Computed values

an O vacancy with 2 N in place of 2 O beside it near the interface of amorphous Al2O3 on amorphous InGaZn4O7, 0.2 Å into the amorphous Al2O3 from interface 1 by DFT-r2SCAN (remark: one site in one model; one charge is only metastable; includes a wider rearrangement of the stack; the same calculation in HSE06 missed its lab check) -> Et − Ev (0/-2), a-InGaZn4O7 2.52 eV